Computed values

We ran hybrid DFT (HSE06) on Cl incorporated on the C sublattice adjacent to N in an interstitial position in 4H-SiC (P63mc, hexagonal) and found that its transition level above valence band (0/-1) is 2.97 eV and its transition level below conduction band (0/-1) is 0.17 eV. We ran DFT (r2SCAN) on the (100) TiTaMoGa surface (P4mm, tetragonal) (a half-occupied layer of MoGa termination above TiTa) and found that its tensile surface stress averaged over directions is 2.1 N/m. We ran DFT (r2SCAN) on the (100) LaRuGe3 surface (I4mm, tetragonal) (LaRuGe3 termination above LaRuGe3) and found that its work function is 4.02 eV. When the P_S + S_P antisite pair in Zn3P2S8 (P-4n2, tetragonal) (charge: 0) is calculated with DFT (r2SCAN), the energy to exchange two nearby atoms is 4.07 eV. When the (001) surface of Mg2Sn2AsP3 (C2) (ending in half a plane of As over Mg) is calculated with r²SCAN+rVV10, the surface energy is 0.93 J/m2. We ran DFT (r2SCAN) on the (20-1) facet of YAM (Y4Al2O9) (Y4Al2O9 termination above Y4Al2O9, from the bulk band edges) and found that its ionization potential is 5.94 eV. When a statistically disordered mixed crystal of (Gd0.375La0.625)2Sn2O7 (Fd-3m, cubic) is calculated with DFT (r2SCAN), the volume is 13.7 Å³/atom. When C incorporated on the P sublattice in SrPTe3 (P21/c, monoclinic) is calculated with hybrid DFT (HSE06), the transition level above valence band (0/-1) is 0.45 eV and the transition level below conduction band (0/-1) is 1.40 eV.